Calculated properties

BaSrLa$_{2}$V$_{2}$O$_{8}$ (space group Amm2, orthorhombic) | HSEsol (remark: doubtful: it includes the strain energy of another functional's geometry) | SrLaVO$_{4}$–BaLaVO$_{4}$ mixing energy (Cmcm endmembers as reference): 3.400 meV per atom